BEEF-vdW predicts that Pt$_{2}$Cu$_{5}$Ni (space group I4/mmm) (under biaxial strain of -1% in the (100) plane) (remark: doubtful: the average over energy may be far from the value at the Fermi level itself, and can even change the other way) has a density of states within about 0.2 eV of the Fermi level of 0.724 states/eV per atom.

PET-OMAD-S (machine-learned potential) predicts that In$_{2}$BiSbSe$_{4}$ (space group P2/m) has an energy of formation of -0.3 eV/atom.

PET-OMAD-S (machine-learned potential) predicts that Ti$_{3}$Ta$_{3}$C$_{4}$Si$_{2}$ (space group P3m1) has an energy of formation of -0.8 eV/atom.

PBEsol predicts that SrCaNb2B8 (space group Immm) has a bulk modulus of 187 GPa.

r2SCAN predicts that cubic perovskite BaZrO$_{3}$ has a lattice constant a of 4.205 Å, a density of 6.176 g/cm³, a mean distance to the nearest neighbour of 2.277 Å and a mean distance from Zr to its 6 nearest neighbours of 2.103 Å. As measured, it has a = 4.193 Å (cubic perovskite) and a density of 6.26 g/cm³ (cubic, theoretical (X-ray) density).

MACE-MPA-0 (machine-learned potential) predicts that V$_{2}$Cu$_{3}$ (space group I4/mmm) (in the unit cell of V$_{2}$Co$_{3}$) has a lowest optical phonon at the zone centre (negative if imaginary) of 127.5 cm⁻¹.

PBEsol gives TaCr$_{2}$N (space group Cmmm) a lowest optical phonon at the zone centre (negative if imaginary) of 152.5 cm⁻¹.

PBEsol gives TiCu$_{2}$Ir (space group Pmm2) a computed band gap of 0.0 eV.